Ni$_{2}$TeO$_{6}$ in P4$_{2}$/mnm | r²SCAN | calculated E$_{g}$ 0.17 eV